Calculated properties

- initially unpassivated aluminum (111) surface with iodine adsorbed to an areal density of 1.2 atoms/nm², 0.83 nm² cell: r²SCAN+rVV10 mean Bader charge (added I bonded to 2 Al) -0.69 e, mean I-Al bond length (added I bonded to 2 Al) 2.901 Å
- AlMe2Cl adsorbed on the bare Ta(110) surface, coverage 0.81 per nm², intact: vdW-DF2 (remark: at best metastable, as a reacted form is lower in r2SCAN+rVV10) shortest bond from adsorbate Cl to surface Ta 2.52 Å
- perovskite polymorph of CaTiO3, (001) film at +3% biaxial strain, space group Pmn21, pseudocubic axes a ≤ b: r²SCAN+rVV10 (remark: this method missed its lab check; the cell is polar, so this may be a frozen ferroelectric's response; r2SCAN+rVV10 missed a lab check of how strain shifts anatase's soft mode) soft-mode frequency along a 132 cm-1, soft-mode frequency along b 132 cm-1, soft-mode frequency along c 157 cm-1, soft-mode share of the ionic permittivity along a 0.11, soft-mode share of the ionic permittivity along b 0.11, soft-mode share of the ionic permittivity along c 0.15
- aqueous-phase deprotonation step [NbO(H2PO4)(OH)2(H2O)2] → [NbO(HPO4)(OH)2(H2O)]⁻ + H2O + H⁺, ligand, in any protonation state: phosphate: LC-ωPBE-D3(BJ)/SMD//B3LYP-D4 with no outer waters and a literature proton hydration energy (remark: the same calculation in ωB97M-V/SMD missed its lab check; the method's mean absolute error on like measurements is 4.1 log units) pKa at 25 °C 0.9
- *NH3 + *O → *NH2 + *OH on the mixed Al/Co-terminated CoAl(110) surface: rev-vdW-DF2 N-H distance in the transition state (breaking bond) 1.58 Å, H-O distance in the transition state (forming bond) 1.07 Å, magnitude of the transition state's imaginary frequency (rigid slab) 482 cm-1, net Bader charge on the adsorbate in the transition state -1.42 e, zero-point correction to the forward barrier -0.14 eV
- amorphous HfO2 film surface carrying 6.7 fluorine atoms per nm², ligand transfer F* + Hhfac → hfac* + HF, which hands hfac to a top Hf atom (originally bonded to 5 F and 1 O), 1.19 nm² cell: r²SCAN+rVV10 (remark: one patch of a glass that a learned potential made; the surface is metastable, as it has a lower form) Bader charge of the reacting Hf atom at the transition state 2.83 e, Bader charge of the reacting F atom at the transition state -0.74 e, Bader charge of the reacting H atom at the transition state 0.74 e
- gaseous FeCp(SiH3)(CO)⁻, anion of: carbonyl(cyclopentadienyl)(silyl)iron: ωB97M-V//ωB97X-D3(BJ) ground-state spin multiplicity 2
- Cl on S's site in free-standing monolayer MoS2 (2H) under 2% biaxial compression: HSE06 hybrid DFT (remark: such values missed their lab check) transition level above valence band (+1/0) 1.43 eV, transition level below conduction band (+1/0) 1.07 eV, transition level relative to the vacuum level (+1/0) -4.85 eV, transition level above valence band (0/-1) 2.37 eV, transition level below conduction band (0/-1) 0.13 eV, transition level relative to the vacuum level (0/-1) -3.91 eV
- the reaction Mo(C6H6)(CO)3* → Mo(C6H6)(CO)2* + CO* on Mo(110) precovered with 11.4 O per nm², 1.75 nm² cell: harmonic transition-state theory on r²SCAN+rVV10//rev-vdW-DF2 (remark: the same calculation in rev-vdW-DF2 missed its lab check on clean surfaces' barriers; the layer has a lower arrangement that the search missed; the layer rearranges into a higher form than its reference, and a lower one may exist) log10 of the reaction probability per collision from the gas (300 °C, if the layer doesn't block it) 0.0
- isolated neutral F–La diatomic system, lowest electronic state found, relative to the separate atoms: scalar-relativistic r²SCAN (remark: not checked against measurements; r2SCAN's free La atom has a configuration that isn't the lowest in CCSD(T)) interaction energy (1.4 Å apart) 3.513 eV, interaction energy (1.5 Å apart) -0.673 eV, interaction energy (1.6 Å apart) -3.388 eV
- gas-phase dissociative ionization e⁻ + SnMe3F → SnMe3⁺ + F + 2 e⁻: ωB97M-V//ωB97X-D3(BJ) (remark: not checked against measurements) thermochemical threshold energy at 0 K 11.64 eV
- gas-phase reaction TaCp(CO)4 → TaCp(CO)3 + CO: RPBE//PBE0-D3(BJ) (remark: not checked against measurements; a ground state's spin is unsure) reaction enthalpy at 298 K 192.2 kJ/mol
- hexagonal lanthanum oxide in No. 164, oxygen divacancy, charge +1, spin 1/2, on the O site with 6 La at a mean 2.73 Å and the O site with 4 La at a mean 2.39 Å, about Cs symmetry, nucleus: La with 5 O at 2.32 to 2.77 Å, 4.09 Å from the atom with the most spin, mean of 2 alike: HSE06 hybrid DFT net spin on the atom (in its Voronoi cell) 0.103 electrons, net p spin on the atom (in its PAW sphere) 0.006 electrons, net d spin on the atom (in its PAW sphere) 0.022 electrons, net f spin on the atom (in its PAW sphere) 0.005 electrons
- isolated neutral N–Cu diatomic system, lowest electronic state found, relative to the separate atoms: scalar-relativistic Hartree-Fock (remark: not checked against measurements) interaction energy (0.4 Å apart) 816.8 eV, interaction energy (0.45 Å apart) 570.5 eV, interaction energy (0.5 Å apart) 401.4 eV, interaction energy (0.6 Å apart) 209.3 eV, interaction energy (0.7 Å apart) 117.5 eV, interaction energy (0.8 Å apart) 69.82 eV
- bare W(110) versus amorphous Si3N4 with 4.3 NH2 and 4.3 NH per nm², initial uptake of tetrakis(dimethylamido)hafnium after the inhibitor trimethylamine (100 Pa; a layer with a one-molecule gap in each cell wherever it stays), precursor at 10 Pa: transition-state theory on rev-vdW-DF2//r²SCAN+rVV10 (no better than guessing on published processes) (remark: this method missed its lab check on sticking probabilities; first steps on ideal surfaces, not a film's selectivity; one patch of a glass that a learned potential made; the slab has a lower form; this approach missed its lab check on selectivity) log10 of the uptake rate on W(110) over that on Si3N4 (150 °C) -10.0, log10 of the uptake rate on W(110) over that on Si3N4 (250 °C) -8.1, log10 of the uptake rate on W(110) over that on Si3N4 (350 °C) -6.8
- nitrogen incorporated in place of oxygen in an amorphous In-Ga-O network (In-to-Ga ratio of 1 to 5), at an O site originally bonded to Ga at 1.87 Å, Ga at 1.91 Å, Ga at 1.92 Å, Fermi level at the conduction band minimum, against ½N2 and ½O2: HSE06 hybrid DFT (remark: a learned potential made the glass; not checked against measurements, and a related check on crystals missed; one site in one model) formation energy (charge +1) 5.03 eV, formation energy (charge -1) 3.61 eV
- Na2AuSn3 in No. 194, r2SCAN structure: HSE06 hybrid DFT mean Fermi velocity 6.30 ×10⁵ m/s
- gaseous SnMe2Br2, name: dibromodimethyltin: ωB97X-D3(BJ) Hirshfeld charge on the Sn atom 0.51 e, Hirshfeld charge on each methyl ligand -0.06 e, Hirshfeld charge on each Br atom -0.19 e
- the (115)[1-10] symmetric tilt grain boundary in C11b WSi2: r2SCAN meta-GGA (remark: not checked against measurements) grain boundary energy 2.174 J/m², excess volume per area 0.29 Å
- H interstitial in amorphous In-Zn-O (In:Zn = 5:1), 174-atom sample no. 3: DD-PBE0 (remark: a learned potential made the glass; the activation energy is too high, to judge by measurements; corrected for the glass's own relaxation) long-range migration barrier from the deepest site (charge +1) 1.18 eV
- the gas-phase dissociation SiFI2 → SiI2 + F: CCSD(T)//ωB97X-D3(BJ) (remark: not checked against measurements) bond dissociation energy at 0 K 4.68 eV
- a-Hf2Si2O5N2, reaction Hf-O + H2O → Hf-OH + H-O of one molecule with one Hf-O bond, at one 1.96 Å bond picked for a low product, with the attacked Hf bonded to 6 O, and the leaving O to 2 Hf at an angle of 147° to the bond: PBE0-D3(BJ) on r²SCAN+rVV10 geometries (remark: the same calculation in r2SCAN+rVV10 missed its lab check on reaction energies; a learned potential made the glass; other bonds change too; the search is unsure in glasses with a metal; the attacked bond doesn't fully break) reaction energy (from the free gas and the empty glass, negative if favourable) -2.24 eV
- low-cristobalite SiO2 (101) facet terminated by single silanols at 4.9/nm², Ta atom (bonded to 5 Cl, and to O of the surface) of intact adsorbed TaCl5, coverage 0.61 per nm²: HSE06 ΔSCF on r²SCAN+rVV10 geometries (remark: not checked against measurements; less sure for a transition metal in a compound) core-level Ta 4f7/2 binding-energy shift (relative to Ta bonded to 5 Cl in gaseous TaCl5) -0.77 eV
- gas-phase reaction ZrCp2H2 → ZrCp2H + H: a collision-limit estimate on r²SCAN-D4//PBE0-D3(BJ) (remark: not checked against measurements) log10 of an upper bound on the high-pressure rate constant in s⁻¹ (200 °C) -13.7, log10 of an upper bound on the high-pressure rate constant in s⁻¹ (300 °C) -8.3, log10 of an upper bound on the high-pressure rate constant in s⁻¹ (400 °C) -4.5
- TiI4/C54-TiSi2(111) (Si termination, Cl precoverage 10.3 nm⁻²), 1.36 nm² cell: optB88-vdW//rev-vdW-DF2 (remark: the same calculation in rev-vdW-DF2 missed its lab check on clean surfaces; the surface itself rearranges; the layer rearranges into a lower form than its reference; it may split as it lands; the layer has a lower arrangement that the search missed; may include a further rebuilding of the surface) adsorption energy (negative if bound) -0.79 eV
- amorphous Al2O3 film surface with an areal OH density of 7.2/nm², Mo(CO)6 adsorbed on a full inhibitor layer of (dimethylamino)dimethyl(octyl)silane (bound by SiMe2(nOct)(NMe2) + H* → SiC10H23* + C2H7N; 2.7 per nm²), 1.11 nm² cell: transition-state theory on rev-vdW-DF2//r²SCAN+rVV10 (remark: not checked against measurements; one patch of a glass that a learned potential made; the slab has a lower form; with estimated vibrations) Arrhenius activation energy of molecular desorption (250 °C) 0.60 eV, log10 of the rate constant of molecular desorption in s⁻¹ (150 °C) 9.2, log10 of the rate constant of molecular desorption in s⁻¹ (250 °C) 10.6, log10 of the rate constant of molecular desorption in s⁻¹ (350 °C) 11.5
- copper dialuminide in No. 140, freestanding 0.57 nm (110) film, 5 atomic layers, both faces Al-terminated and cut 1.35 Å above the next Al layer, with 4.9 O atoms/nm² adsorbed in an ordered layer on the top face, 300 K, current along [1-1-1]: r2SCAN meta-GGA (remark: not checked against measurements) ballistic conductance per width 2.64 G₀/nm, ballistic conductance per cross-sectional area 0.362 ×10¹⁵ S/m², ratio to the bulk's ballistic conductance per area 0.379, ratio to the bulk's conductivity (at the same constant relaxation time) 0.269, ratio to the clean film's ballistic conductance (along the same crystal direction) 0.341
- a-InGaZnO4 at a low density of 5.24 g/cm³, O atom (bonded to 1 In, 1 Ga and 1 Zn; 3.32 Å from the defect) at an O vacancy holding one H (charge -1; as H on metal; the missing O was bonded to 2 In and 2 Zn; nearest metals In at 1.7 Å, Zn at 1.8 Å, In at 2.1 Å, Zn at 2.3 Å and Ga at 3.4 Å): r2SCAN meta-GGA (remark: such values missed their lab check; a learned potential made the glass; it may ionize in a larger cell; metals trap two of the electrons, and in HSE06 such forms are almost never as stable as charge +1) quadrupole coupling C_Q of ¹⁷O -4.86 MHz, field-gradient asymmetry η 0.53
- an isolated pair of neutral Mn and Tc atoms, lowest electronic state found, spin-unrestricted: scalar-relativistic r²SCAN net number of unpaired spins (0.25 Å apart) 0.00, net number of unpaired spins (0.3 Å apart) 0.00, net number of unpaired spins (0.35 Å apart) 0.00, net number of unpaired spins (0.4 Å apart) 0.00, net number of unpaired spins (0.45 Å apart) 0.00, net number of unpaired spins (0.5 Å apart) 2
- bare Co(0001) surface, ordered monolayer of the thiol C11H24OS (R-SH → RS* + ½ H2, R = 11-hydroxyundecyl), 4.76 molecules per nm², 1 per cell: rev-vdW-DF2 (remark: not checked against measurements) reaction energy per molecule (from the uncoated surface and the gas, negative if favourable) -2.63 eV, reaction energy per area (from the uncoated surface and the gas, negative if favourable) -12.5 eV/nm², work function of the uncoated surface 5.23 eV
- isolated neutral Rb–Nb diatomic system, lowest electronic state found, relative to the separate atoms: scalar-relativistic LDA (remark: not checked against measurements) interaction energy (2.2 Å apart) 0.580 eV, interaction energy (2.4 Å apart) -0.343 eV, interaction energy (2.6 Å apart) -0.783 eV, interaction energy (2.8 Å apart) -0.966 eV
- amorphous Ru37Ta37N26 with one Ta atom replaced by Ti, mean over sites: r2SCAN meta-GGA (remark: not checked against measurements; a learned potential made the glass; only 2 sites gave a value) substitution energy (against bulk Ti and bulk Ta) -0.71 eV